Computed values

Task: estimate the r2SCAN+rVV10 with HSE06 band edges result for the point defect Tmᵢ in TmOI (space group P4/nmm, tetragonal) (remark: 4f levels left out).
Answer: transition level ε(0/-) measured from the VBM 3.75 eV and transition level ε(0/-) measured down from the CBM 0.53 eV

Q: What does r2SCAN give for the (11-21) surface of TiGe2 (space group P6222) (ending in TiGe2 over TiGe2 and TiGe2)?
A: The surface energy is 1.4 J/m2.

Q: What does r2SCAN give for the (0 0 1) face of Mg₄(CN₂)N₂ (space group Pnma, orthorhombic) (terminated by Mg over N)?
A: The change in distance of the outermost Mg atoms from the slab midplane on relaxation is -0.12 angstrom.

Q: What does r2SCAN+rVV10 with HSE06 band edges give for the point defect Mg_Ga in K₆Na₃GaSb₄ (space group P6₃/mmc, hexagonal) (remark: further charges may be stable)?
A: The zero-phonon energy for electron capture at a centre of charge 0 is 0.61 eV, the lattice relaxation energy for electron capture by the 0 charge state is 0.42 eV, the average vibrational quantum for electron capture by a centre of charge 0 is 18 meV, the S (Huang–Rhys, lower bound) for e⁻ capture at q = 0 is 23.4 and the classical electron capture barrier for charge state 0 is 0.02 eV.

Task: estimate the r2SCAN with HSE06 band edges result for the point defect Si_Al in Cu₂InAlSe₄ (space group I4̄, tetragonal) (at the chemical potential limit most favorable to the defect).
Answer: defect formation energy at mid-gap 0.43 eV

Q: What does r2SCAN+rVV10 give for Ge₂Se₃ (space group R3̄m, rhombohedral)?
A: The vertical distance between the top and bottom atoms of a layer is 6.25 angstrom, the relaxation strain of the exfoliated layer is -0.2 %, the bulk interlayer spacing is 9.26 angstrom and the closest atomic contact between neighboring layers is 3.69 angstrom.

Task: estimate the r2SCAN+rVV10 with HSE06 band edges result for the point defect Al_As in As₂Se₃ (space group P1̄, triclinic) (atomic position 2i: 0.39, 0.69, 0.67) (remark: further charges may be stable).
Answer: transition level ε(0/-) measured from the VBM 1.06 eV, transition level ε(0/-) measured down from the CBM 0.84 eV, transition level ε(-/2-) measured from the VBM 1.50 eV and transition level ε(-/2-) measured down from the CBM 0.40 eV

In experiments on MoN (phase not stated), the work function is 5.33 eV (capacitor top electrode material).
Task: estimate the r2SCAN result for the (0001) face of delta2-MoN (terminated by a half-occupied layer of N over Mo).
Answer: work function φ 5.7 eV

Q: What does r2SCAN with HSE06 band edges give for Cl on O's site in LiNbO2 (space group R3m) (site 3a at 0 0 0.42) (remark: further charges may be stable)?
A: The number of unpaired electrons per defect of charge +1 is 0.00 and the number of unpaired electrons per defect of charge 0 is 1.

Q: What does r2SCAN+rVV10 give for the (1 0 1̄) face of C₁₆H₃₆Ag₂N₄O₅ (space group C2, monoclinic) (terminated by H (out of 3 H) over H (out of CH₃O), C, CH₂O (out of CH₃O), 2 H, 2 H (out of 3 H) and O)?
A: The offset of occupied surface levels above the VB edge is 0.16 eV and the average surface stress (fxx + fyy)/2 (positive in tension) is 0.0 N/m.

Q: What does r2SCAN with HSE06 band edges give for interstitial H in ZnGaON (space group Pca21)?
A: The transition level ε(+/0) measured from the VBM is 2.65 eV and the transition level ε(+/0) measured down from the CBM is 0.03 eV.

Q: What does HSE06 give for Ag(BF4)2 (space group C2/m)?
A: The calculated monolayer energy gap is 3.02 eV.

Task: estimate the r2SCAN result for the (0 0 1) face of EuBi₂O₄I (space group P4/mmm, tetragonal) (terminated by a half-occupied layer of I over Bi, from the bulk band edges).
Answer: valence band maximum below the vacuum level 6.8 eV

Q: What does HSE06 give for the point defect As_S in IrS₂ (space group Pnma, orthorhombic) (crystallographic site 4c, frac. coords. [0.26, 0.25, 0.68])?
A: The transition level ε(0/-) measured from the VBM is 0.05 eV and the transition level ε(0/-) measured down from the CBM is 1.08 eV.

Task: estimate the r2SCAN+rVV10 with HSE06 band edges result for Mg on Al's site in YMgAlSe4 (space group Imma) (in the growth that favours it most).
Answer: E_form at the VBM (q = +3) 1.14 eV, E_form at the VBM (q = +2) 1.02 eV, E_form at the VBM (q = 0) 1.03 eV and E_form at the VBM (q = -1) 1.08 eV

Q: What does HSE06 give for the V_Al-Ca_Al associate in w-AlN (remark: Ca_Al–v_Al(+2) can rearrange into a lower defect; the host may rearrange around Ca_Al–v_Al(+2); Ca_Al–v_Al(+1) can rearrange into a lower defect; the host may rearrange around Ca_Al–v_Al(+1); Ca_Al–v_Al can rearrange into a lower defect)?
A: The transition level ε(2+/+) measured from the VBM is 0.69 eV and the transition level ε(2+/+) measured down from the CBM is 4.91 eV.